DFT results

## gas-phase formation of PtI2(CO)2 and HCl from PtClI(CO)2 and HI by protonolysis
transition-state theory with Eckart tunneling on r2SCAN-D4//ωB97X-D3(BJ) results
remark: the same calculation in ωB97M-V missed its lab check on rates
log10 of the high-pressure-limit rate constant (cm³ molecule⁻¹ s⁻¹) at 100 °C: -19.5
log10 of the high-pressure-limit rate constant (cm³ molecule⁻¹ s⁻¹) at 200 °C: -18.3
log10 of the high-pressure-limit rate constant (cm³ molecule⁻¹ s⁻¹) at 300 °C: -17.5
log10 of the high-pressure-limit rate constant (cm³ molecule⁻¹ s⁻¹) at 400 °C: -16.9

## gas-phase reaction of RuCl2(CO)2 with N2H4 giving the oxidative-addition product Ru(NH2)2Cl2(CO)2
transition-state theory with Eckart tunneling on ωB97M-V//ωB97X-D3(BJ) results
remark: this method missed its lab check on rates; spin-contaminated; may be far slower at low pressure; the pair may be trapped as a complex
log10 of the high-pressure-limit rate constant (cm³ molecule⁻¹ s⁻¹) at 100 °C: -20.6
log10 of the high-pressure-limit rate constant (cm³ molecule⁻¹ s⁻¹) at 200 °C: -19.3
log10 of the high-pressure-limit rate constant (cm³ molecule⁻¹ s⁻¹) at 300 °C: -18.4
log10 of the high-pressure-limit rate constant (cm³ molecule⁻¹ s⁻¹) at 400 °C: -17.7

## gas-phase abstraction reaction of Ga(C2H5)3 with NH2 to give Ga(C2H4)(C2H5)2 and NH3
transition-state theory with Eckart tunneling on ωB97M-V//ωB97X-D3(BJ) results
remark: overstated, as the saddle lies below the reactants
log10 of the high-pressure-limit rate constant (cm³ molecule⁻¹ s⁻¹) at 100 °C: -9.2
log10 of the high-pressure-limit rate constant (cm³ molecule⁻¹ s⁻¹) at 200 °C: -9.3
log10 of the high-pressure-limit rate constant (cm³ molecule⁻¹ s⁻¹) at 300 °C: -9.7
log10 of the high-pressure-limit rate constant (cm³ molecule⁻¹ s⁻¹) at 400 °C: -10.1

## protonolysis reaction ReF6 + (CH3)3CNH2 → Re((CH3)3CNH)F5 + HF in the gas phase
transition-state theory with Eckart tunneling on PW6B95-D3(BJ)//ωB97X-D3(BJ) results
remark: the same calculation in ωB97M-V missed its lab check on rates; strong spin-orbit coupling is left out
log10 of the high-pressure-limit rate constant (cm³ molecule⁻¹ s⁻¹) at 100 °C: -22.1
log10 of the high-pressure-limit rate constant (cm³ molecule⁻¹ s⁻¹) at 200 °C: -20.7
log10 of the high-pressure-limit rate constant (cm³ molecule⁻¹ s⁻¹) at 300 °C: -19.8
log10 of the high-pressure-limit rate constant (cm³ molecule⁻¹ s⁻¹) at 400 °C: -19.2

## WO2Cl2 + GeH4 → WH(O)2Cl + GeH3Cl (gas-phase ligand exchange)
transition-state theory with Eckart tunneling on r2SCAN-D4//ωB97X-D3(BJ) results
remark: not checked against measurements
log10 of the high-pressure-limit rate constant (cm³ molecule⁻¹ s⁻¹) at 100 °C: -30.3
log10 of the high-pressure-limit rate constant (cm³ molecule⁻¹ s⁻¹) at 200 °C: -26.7
log10 of the high-pressure-limit rate constant (cm³ molecule⁻¹ s⁻¹) at 300 °C: -24.3
log10 of the high-pressure-limit rate constant (cm³ molecule⁻¹ s⁻¹) at 400 °C: -22.7

## the gas-phase ligand exchange Ir(acac)3 + BH3 → IrH(acac)2 + BH2OC(CH3)(CHC(CH3)(O)), acac: acetylacetonate
transition-state theory with Eckart tunneling on r2SCAN-D4//ωB97X-D3(BJ) results
remark: not checked against measurements
log10 of the high-pressure-limit rate constant (cm³ molecule⁻¹ s⁻¹) at 100 °C: -16.2
log10 of the high-pressure-limit rate constant (cm³ molecule⁻¹ s⁻¹) at 200 °C: -15.5
log10 of the high-pressure-limit rate constant (cm³ molecule⁻¹ s⁻¹) at 300 °C: -15.1
log10 of the high-pressure-limit rate constant (cm³ molecule⁻¹ s⁻¹) at 400 °C: -14.8

## gas-phase formation of PtBrCl(CO)2 and HCl from PtCl2(CO)2 and HBr by protonolysis
transition-state theory with Eckart tunneling on r2SCAN-D4//ωB97X-D3(BJ) results
remark: the same calculation in ωB97M-V missed its lab check on rates
log10 of the high-pressure-limit rate constant (cm³ molecule⁻¹ s⁻¹) at 100 °C: -19.1
log10 of the high-pressure-limit rate constant (cm³ molecule⁻¹ s⁻¹) at 200 °C: -17.9
log10 of the high-pressure-limit rate constant (cm³ molecule⁻¹ s⁻¹) at 300 °C: -17.0
log10 of the high-pressure-limit rate constant (cm³ molecule⁻¹ s⁻¹) at 400 °C: -16.4

## formation of Ta(N(CH3)2)4(SiHCl2) and HN(CH3)2 from Ta(N(CH3)2)5 and SiH2Cl2 in the gas phase
transition-state theory with Eckart tunneling on PBE0-D3(BJ)//ωB97X-D3(BJ) results
remark: not checked against measurements
log10 of the high-pressure-limit rate constant (cm³ molecule⁻¹ s⁻¹) at 100 °C: -27.5
log10 of the high-pressure-limit rate constant (cm³ molecule⁻¹ s⁻¹) at 200 °C: -25.2
log10 of the high-pressure-limit rate constant (cm³ molecule⁻¹ s⁻¹) at 300 °C: -23.6
log10 of the high-pressure-limit rate constant (cm³ molecule⁻¹ s⁻¹) at 400 °C: -22.5